DFT results

## CHOH adsorbed on the Ir(211) surface with 1.6 preadsorbed Cp ligands per nm², cell cross-section 1.82 nm^2
r²SCAN+rVV10//rev-vdW-DF2 results
remark: the same calculation in rev-vdW-DF2 missed its lab check on clean surfaces; the clean surface's cell may differ in width
E$_{ads}$ − E$_{ads}$(clean surface), positive if weaker: -0.01 eV